Simulation summary

Compound; Symmetry; System; Functional; Remark; Result
SrIn2P2; R-3m, rhombohedral; (11-20)-oriented surface, 6.1 Å thick; DFT-PBEsol; doubtful; work function 3.74 eV
dittmarite-type KH2CoPO5; -; -; DFT-r2SCAN; -; "lattice constant a 5.579 Å; lattice constant b 8.213 Å; lattice constant c 4.778 Å"
NbNi2Zn3; P4/mmm, tetragonal; Mn_Ni, substituted fraction x = 1/8; DFT-PBEsol; -; substitution energy 0.92 eV
AgAsO3; C2/m, monoclinic; (110)-oriented surface, 8.2 Å thick; DFT-PBEsol; -; calculated band gap 1.28 eV
BaAgCuSb2; P4/nmm, tetragonal; V_Sb⁰ (5-fold site), supercell of 30 atoms; HISS; -; density of states within about 0.4 eV of the Fermi level 0.276 states/eV per atom
NiAuSn4; P2_1/c, monoclinic; (001)-oriented surface, 13.2 Å thick; DFT-r2SCAN; -; work function 4.44 eV
CuInSn2; P4/mmm; (110) surface, 6.8 Å film; r2SCAN+SOC; -; density of states within about 0.2 eV of the Fermi level 0.307 states/eV per atom
SrLaAsSe; R3m; P substituting for Se, 1 in 7; DFT-r2SCAN; -; "lattice constant a 4.417 Å; lattice constant c 21.65 Å; mean distance from the doped site to its 6 nearest neighbours 3.101 Å; change in volume per atom -0.404 %"
Cs2TaSBr5; I4mm, tetragonal; Cl_Br (site 2 of 2), substituted fraction x = 1/20; DFT-HSE06; -; "calculated widest gap near the Fermi level 2.897 eV; calculated gap between filled and empty levels 2.897 eV"
SrCoAsO6; P312, trigonal; -; r2SCAN+rVV10; -; calculated gap between filled and empty levels 0.170 eV
MgIn2HfO6; R3; neutral In vacancy (site 1 of 2), 40-atom cell, from the pure elements; DFT-r2SCAN; -; formation energy 8.43 eV
CoPt2; I4_1/amd, tetragonal; (110)-oriented surface, 6.7 Å thick; DFT-r2SCAN; -; calculated band gap 0.00 eV
AgCu8; R-3, rhombohedral; (0001)-oriented surface, 6.3 Å thick; r2SCAN+SOC; doubtful: it includes the strain energy of another functional's geometry; surface energy 1.60 J/m²
Nb3MoCo3; P6mm, hexagonal; -; RPA@r2SCAN; -; energy of mixing from Mo4Co3 and Nb4Co3 in the P6/mmm structure -41.63 meV/atom
Hf2ZrSiC4; P3m1, trigonal; (11-20)-oriented surface, 3.5 Å thick; HSE12s; -; ionization potential 3.90 eV
TaNb2WCo8; P3m1, trigonal; -; DFT-HSE06; -; density of states within about 0.4 eV of the Fermi level 0.803 states/eV per atom
Cs4Re6Se13; C2/c, monoclinic; -; AM05; doubtful: it includes the strain energy of another functional's geometry; formation energy -0.72 eV per atom
Zr2MgTi5Ru4; Imma; far pair; r2SCAN+SOC; doubtful: it includes the strain energy of another functional's geometry; interaction energy of the pair (negative for attraction) 0.110 eV
Ni10Sn3; P6_3/m, hexagonal; In_Sn, substituted fraction x = 1/6; DFT (LDA); doubtful: it includes the strain energy of another functional's geometry; substitution energy 0.37 eV
BaSr15; P4/mmm, tetragonal; -; DFT-r2SCAN; -; density of states within about 0.4 eV of the Fermi level 1.251 states/eV per atom
Fe3Co4Pt3Ni2; Pm, monoclinic; -; optPBE-vdW; -; "density of states within about 0.4 eV of the Fermi level 1.052 states/eV per atom; spin polarisation near the Fermi level -54.65 %; largest spin moment on one atom 2.776 μB"
In4Hf3O12; P1; -; DSH; -; "onset of strong absorption (10 per μm) 6.027 eV; reflectance at 589 nm 10.32 %; refractive index at 589 nm 1.947; extinction coefficient at 589 nm 0.000; refractive index at 193 nm 2.402; extinction coefficient at 193 nm 0.216"
Li2IrSi3; P6_3/mmc, hexagonal; Si_Li⁰, supercell of 36 atoms; DFT-HSE06; -; density of states within about 0.4 eV of the Fermi level 0.153 states/eV per atom
Mg6InGa5; C2/m, monoclinic; -; PET-MAD-S 1.6 (machine-learned potential); -; bulk modulus 52 GPa